DFT results

The reaction 1/2 S2(g) → S(surface) on initially clean Al(110) after adsorption of 6.7 S atoms per nm² (simulation cell with a 0.90 nm² cross-section parallel to the surface) was studied in rev-vdW-DF2//r2SCAN+rVV10 (remark: r2SCAN+rVV10 missed its lab check; a rebuilt layer, which a real surface needn't reach), where its average reaction energy from zero to this coverage equals -2.62 eV and its coverage-averaged reaction energy, 4.4 nm⁻² → this coverage equals -2.70 eV.
Within r2SCAN+rVV10, the reaction 1/2 Cl2(g) → Cl(surface) on Si(111):Cl with one Cl on every top-layer Si atom, plus 1.7 adsorbed Cl per nm² (simulation cell with a 1.15 nm² cross-section parallel to the surface) (remark: this method missed its lab check on metals; a rebuilt layer, which a real surface needn't reach) is found to have an average reaction energy from zero to this coverage of -0.44 eV.